First-principles data

## GaV2O6 [No. 8]
r²SCAN+U shifted to the HSE06 gap results
computed energy difference ΔE (absorption onset minus band gap): 0.07 eV
E_onset (direct absorption, α = 10/μm): 2.54 eV
direct-transition absorption coefficient α(589 nm): 2.2 per μm
ideal PCE at 0.5 μm absorber thickness (direct transitions only): 21.8 %

## Dy5Ho3N8 [No. 166]
r²SCAN shifted to the HSE06 gap results
remark: 4f levels left out
computed energy difference ΔE (absorption onset minus band gap): 0.32 eV
E_onset (direct absorption, α = 10/μm): 1.33 eV
direct-transition absorption coefficient α(589 nm): 21 per μm
ideal PCE at 0.5 μm absorber thickness (direct transitions only): 21.7 %

## BiCdSe2Br [C2/m]
r²SCAN shifted to the HSE06 gap+SOC results
computed energy difference ΔE (absorption onset minus band gap): 0.31 eV
E_onset (direct absorption, α = 10/μm): 2.21 eV
direct-transition absorption coefficient α(589 nm): 4.4 per μm
ideal PCE at 0.5 μm absorber thickness (direct transitions only): 21.1 %

## Ra2PuS6 [No. 137]
r²SCAN+rVV10 shifted to the HSE06 gap results
computed energy difference ΔE (absorption onset minus band gap): 0.01 eV
E_onset (direct absorption, α = 10/μm): 1.76 eV
direct-transition absorption coefficient α(589 nm): 15 per μm
ideal PCE at 0.5 μm absorber thickness (direct transitions only): 30.8 %

## C6H5CuN4O2S [No. 14]
r²SCAN+rVV10 shifted to the HSE06 gap results
computed energy difference ΔE (absorption onset minus band gap): 0.19 eV
E_onset (direct absorption, α = 10/μm): 3.25 eV
direct-transition absorption coefficient α(589 nm): 0.00 per μm
ideal PCE at 0.5 μm absorber thickness (direct transitions only): 13.7 %

## CsBiGeTe3 [No. 11]
r²SCAN+rVV10 shifted to the HSE06 gap results
computed energy difference ΔE (absorption onset minus band gap): 0.32 eV
E_onset (direct absorption, α = 10/μm): 1.71 eV
direct-transition absorption coefficient α(589 nm): 22 per μm
ideal PCE at 0.5 μm absorber thickness (direct transitions only): 23.6 %

## Ba2GaSe4 [No. 14]
r²SCAN+rVV10 shifted to the HSE06 gap results
computed energy difference ΔE (absorption onset minus band gap): 0.05 eV
E_onset (direct absorption, α = 10/μm): 3.78 eV
direct-transition absorption coefficient α(589 nm): 1.2 per μm
ideal PCE at 0.5 μm absorber thickness (direct transitions only): 18.4 %

## C18H10BrFNNiS10 [No. 1]
r²SCAN+rVV10 shifted to the HSE06 gap results
computed energy difference ΔE (absorption onset minus band gap): 0.01 eV
E_onset (direct absorption, α = 10/μm): 0.85 eV
direct-transition absorption coefficient α(589 nm): 7.1 per μm
ideal PCE at 0.5 μm absorber thickness (direct transitions only): 15.9 %